DFT results

With PBEsol on HSE06 geometries, we obtain for a Be dopant on a Si site paired with a Ge dopant on a Si site in 4H-silicon carbide (4H polytype, charge -1, spin 1/2, on the hexagonal site of Si and the hexagonal site of Si, about C1 symmetry, nucleus: Be with 3 C at 1.83 to 1.84 Å, part of the defect, 2.23 Å from the atom with the most spin) a ⁹Be Fermi contact parameter of -0.17 MHz, an axial hyperfine constant (A∥ − a_iso)/2 of the ⁹Be nucleus of -1.10 MHz, a beryllium-9 nuclear quadrupole coupling constant (NQCC) of 1.41 MHz and a Voronoi spin population of the atom of 0.049 electrons.
Calculations on an Al dopant on a Ga site paired with a Be dopant on a Ga site in monoclinic gallium(III) oxide (charge 0, spin 1/2, on the Ga site with 4 O at a mean 1.84 Å and the Ga site with 6 O at a mean 2.00 Å, about C1 symmetry, nucleus: Be with 3 O at 1.60 to 1.65 Å, part of the defect, 2.01 Å from the atom with the most spin) with DD-PBE0 on HSE06 geometries yield a ⁹Be Fermi contact parameter of 1.92 MHz, an axial hyperfine constant (A∥ − a_iso)/2 of the ⁹Be nucleus of -0.99 MHz, a beryllium-9 nuclear quadrupole coupling constant (NQCC) of 1.39 MHz and a Voronoi spin population of the atom of -0.006 electrons.
Calculations on Be at a substitutional site paired with Sn at a substitutional site in diamond (carbon) (charge +1, spin 1/2, about Cs symmetry, nucleus: Be with 6 C at 1.67 to 1.85 Å and 1 Sn at 2.08 Å, part of the defect, 3.55 Å from the atom with the most spin) with PBEsol on HSE06 geometries yield a ⁹Be Fermi contact parameter of 0.75 MHz, an axial hyperfine constant (A∥ − a_iso)/2 of the ⁹Be nucleus of -0.84 MHz, a beryllium-9 nuclear quadrupole coupling constant (NQCC) of 1.23 MHz and a Voronoi spin population of the atom of 0.023 electrons.